{"compound": "CoPt2Cu", "space_group": "P4/mmm", "system": "(110) surface, 7.6 Å film", "method": "hybrid DFT (HSE06)", "remark": "doubtful: the cells may be in different spin or electronic states, so their differences needn't come from the stated change", "work function [eV]": 4.9}
{"compound": "(100)-oriented CaNiSb₂ surface", "space_group": "P4/nmm", "system": "film 8.6 angstroms in thickness", "method": "mBEEF", "remark": "doubtful", "work function [eV]": 4.1}
{"compound": "(010)-oriented Rh₃Zn₂Al surface", "space_group": "Cmmm", "system": "film 6.3 angstroms in thickness", "method": "DFT (r2SCAN)", "work function [eV]": 4.9}
{"compound": "(101̄0)-oriented La₃NiIn₃Ge₂ surface", "space_group": "P6̄2m", "system": "film 12.9 angstroms in thickness", "method": "DFT (r2SCAN)", "work function [eV]": 2.9}